Computed values

Hf8Al3Ga [P422]; AM05 (remark: doubtful: it includes the strain energy of another functional's geometry); mixing energy relative to Hf2Ga and Hf2Al in the I4/mcm structure -1.427 meV per atom